Computed values

gaseous PdO(OH)⁺, triplet, cation of: hydroxooxopalladium / ωB97X-D3(BJ) / zero-point vibrational energy (ZPVE) 0.338 eV
bare TiN(100), Ga atom (bonded to 3 C, and to N of the surface) of intact adsorbed GaEt3, coverage 0.86 per nm² / PBEsol ΔSCF on r2SCAN+rVV10 geometries (remark: its lab check passed, but had no case like this; its calibration, in a metal, may not carry over; the hole is probably overscreened in this small cell) / Fermi-referenced Ga 2p3/2 XPS binding energy calibrated to a single measured peak 1117.09 eV